Computed values

(102) Zn2GeSiP4 surface in I-4, #82 by r2SCAN+rVV10 => surface energy σ 1.1 J m⁻²
(001) MgZrN2 surface in I4_1/amd, #141 by r²SCAN => surface energy σ 1.3 J m⁻²
(01-12) Hg8Zn7TiO16 surface in C2/m, #12 by r²SCAN => surface energy σ 0.4 J m⁻²
(102) Ca3Al2O6 surface in I4/mmm, #139 by r²SCAN => surface energy σ 1.3 J m⁻²
(121) Hf3Ni4As4 surface in Immm, #71, non-spin-polarized by r²SCAN => surface energy σ 0.9 J m⁻²
(0001) μ-Nb7Ni6 surface by r²SCAN => surface energy σ 2.4 J m⁻²
(105) BiIn2Te3 surface in Immm, #71 by r2SCAN+rVV10 => surface energy σ 0.4 J m⁻²
(001) Pd4GaGe3 surface in Pm, #6 by r²SCAN => surface energy σ 1.3 J m⁻²
(103) spinel CuInSnS4 surface in Imma, #74 by r2SCAN+rVV10 => surface energy σ 0.7 J m⁻²
(001) In3AsS3 surface in Cm, #8 by r²SCAN (remark: perhaps lowered by a distortion) => surface energy σ 0.5 J m⁻²
kingstonite (Rh3S4), (100) face by r²SCAN => surface energy σ 0.8 J m⁻²
(100) AlSb15Br48 surface in Cm, #8 by r2SCAN+rVV10 => surface energy σ 0.2 J m⁻²
(001) Nd2NI3 surface in C2/m, #12 by r2SCAN+rVV10 => surface energy σ 0.2 J m⁻²
Mn5GeSi2 in Amm2, (011) surface by r2SCAN+rVV10 => surface energy σ 1.9 J m⁻²
(100) Mg3HgZn12Te16 surface in I-4m2, #119 by r²SCAN => surface energy σ 0.3 J m⁻²
(31-3) Zr2RhGe2 surface in C2/m, #12 by r²SCAN => surface energy σ 1.6 J m⁻²
(70-1) Cu3Ga3Te4Se2 surface in C2, #5 by r2SCAN+rVV10 => surface energy σ 0.5 J m⁻²
FeGe in C2/m, (110) surface by r²SCAN => surface energy σ 1.3 J m⁻²
(100) C15 YIr2 surface in Fd-3m, #227 by r²SCAN => surface energy σ 2.2 J m⁻²
(201) Rb2TiO3 surface in Cmcm, #63 by r2SCAN+rVV10 => surface energy σ 0.6 J m⁻²
(123) Ta7NbW4 surface in Immm, #71 by r2SCAN+rVV10 => surface energy σ 3.1 J m⁻²
(013) Y2Ni2Al surface in Immm, #71, non-spin-polarized by r²SCAN => surface energy σ 1.4 J m⁻²
(210) AcAlO3 surface in Pm-3m, #221 by r²SCAN => surface energy σ 1.6 J m⁻²
LiMgAg3 in P4/mmm, (001) surface by r²SCAN => surface energy σ 0.8 J m⁻²